Compound & Space group & System & Theory & Remark & Result \\
\hline
orthorhombic rhodium monosilicide & Pnma & interstitial sulfur (Sᵢ) diffusion, S kicks out Si and takes its lattice site en route & r²SCAN+rVV10 on rescaled r²SCAN geometries & not checked against measurements & Em along [010] (no ZPE) 1.36 eV; migration energy Em along [010] including r2SCAN ZPE 1.32 eV \\
orthorhombic molybdenum mononitride & Pnma & interstitial fluorine (Fᵢ) diffusion & r2SCAN & not checked against measurements; the small cell strains the saddle, raising its energy & Em along [010] (no ZPE) 1.61 eV; ZPE-corrected diffusion barrier along [010] 1.60 eV \\